When TiW4 (space group I4/m, tetragonal) is calculated with BLYP, the density of states within about 0.2 eV of the Fermi level is 0.563 states/eV per atom.
When the (110) surface of Sr3PbTe4 (space group P4/mmm) (13.1 Å film) is calculated with HSE06, the ionization energy is 5.0 eV.
We ran r²SCAN+SOC on Ti6CuGa2 (space group P-62m, hexagonal) and found that its volume is 16 Å³/atom.
We ran r2SCAN on a (10-10)-oriented film of Rb2O (thickness ~14 Å, Na replacing the outermost Rb atoms) and found that its electron affinity is 2.4 eV.
We ran r²SCAN+SOC on the (10-10) surface of MgY2Rh3 (space group P-3m1, trigonal) (slab thickness = 4.0 Å) and found that its work function is 3.0 eV.
When Au2Cu8Ge (space group C2/m) is calculated with MACE-MPA-0 (machine-learned potential), the bulk modulus is 114 GPa.
When the (001) surface of Mg3WN3 (space group Cmcm, orthorhombic) (slab thickness = 4.4 Å) is calculated with HSE06, the calculated band gap is 0.6 eV.
We ran Stillinger-Weber (force field) on Cd2HgS2Se (space group Cmc21) and found that its shear modulus (Hill average) is 32.17 GPa, its Young's modulus (Hill average) is 81.71 GPa, its Poisson's ratio (Hill average) is 0.270, its longitudinal speed of sound in a polycrystal is 4.097 km/s, its transverse speed of sound in a polycrystal is 2.300 km/s and its elastic Debye temperature is 257.6 K.
When Br substituting for Te in Sc3As2Te (space group P63/mmc) (1 in 8) is calculated with r2SCAN, the substitution energy is 0.2 eV.
We ran EV93 on BaAg2VS4 (space group I222, orthorhombic) and found that its density of states within about 0.2 eV of the Fermi level is 0.419 states/eV per atom, its spin polarisation near the Fermi level is 96.64 % and its largest spin moment on one atom is 1.061 μB.
We ran r2SCAN on Ta substituting for V in VW2GeSi5 (space group I4mm) (1 in 4) and found that its substitution energy is 0.2 eV.
When the (110) surface of Mn2PtPd (space group Pmmm, orthorhombic) (slab thickness = 8.9 Å) is calculated with BLYP (remark: not the ground state; doubtful: it includes the strain energy of another functional's geometry), the surface energy is 0.7 J/m2.
When the (11-20) surface of Nb2CN (space group P3m1, trigonal) (slab thickness = 4.6 Å) is calculated with HISS (remark: doubtful: it includes the strain energy of another functional's geometry), the surface energy is 3.0 J/m2.
When Cu2Zn3 (space group Fdd2, orthorhombic) is calculated with LDA, the density of states within about 0.4 eV of the Fermi level is 0.208 states/eV per atom.
When KCeSe4 (space group P4/nbm, tetragonal) is calculated with PBEsol+SOC (remark: doubtful: the run may have ended in a false, metastable or unconverged electronic or spin state), the net moment is 0.2 μB/atom.
We ran r2SCAN on Zr substituting for Ta (next to 3 Mo and 11 Ta) in Ta6Mo (space group R-3m) (1 in 24) and found that its density of states within about 0.4 eV of the Fermi level is 1.145 states/eV per atom.
We ran r2SCAN on TaZnAl2 (space group P4/mmm) and found that its lattice constant a is 3.970 Å and its lattice constant c is 3.868 Å.
When the (110) surface of RhCo2Al3 (space group P4/mmm, tetragonal) (slab thickness = 4.1 Å) is calculated with r2SCAN, the net moment is 0.4 μB/atom.
We ran MACE-MPA-0 (machine-learned potential) on the (001) surface of ScPdIn2 (space group Cmcm, orthorhombic) (slab thickness = 7.3 Å) and found that its surface energy is 1.0 J/m2.
When Vac_Al^× (site 3 of 6) in GaAl6P4As3 (space group R3m, rhombohedral) (supercell of 42 atoms) is calculated with M08-SO (remark: doubtful: the moment doesn't fit the electron count, so bands are partly filled on this k-mesh), the calculated widest gap near the Fermi level is 0.700 eV, the calculated gap between filled and empty levels is 0.000 eV, the net spin moment of the cell is 1.5 μB and the largest spin moment on one atom is 0.285 μB.
When the (11-20) surface of BaV2F6 (space group P-31m, trigonal) (slab thickness = 11.0 Å) is calculated with PBEsol (remark: not the ground state), the largest spin moment on one atom is 2.343 μB.
We ran LDA on the (10-11) surface of U2PN2 (space group P-3m1, trigonal) (slab thickness = 11.6 Å) (remark: doubtful) and found that its work function is 2.7 eV.
We ran r2SCAN on the (100) surface of ZrTi3N4 (space group I4/mmm, tetragonal) (slab thickness = 4.3 Å) and found that its surface energy is 1.5 J/m2.
We ran HSE06 on CaAl2Se4 (space group I422) (remark: doubtful) and found that its hole mass (harmonic mean over directions) is 0.935 m_e.